First-principles data

SrGaSi in P-6m2 by r²SCAN, for the best-conducting or the mean polarisation (remark: above a zero of ε1 at 1.33 eV that is too damped to count) => ħω_p of the lowest plasmon (most conductive polarisation or polarisation average) 12.80 eV
Li3Pd2Pt in R-3c by r²SCAN => average volume per atom 13.6 Å³ per atom
Ca3MgCd4Zn2 in P4/mbm by PBEsol => calculated energy band gap 0.00 eV
Li3Sn2Cl7 in P1 by HSE06 => calculated minimum direct energy gap 4.31 eV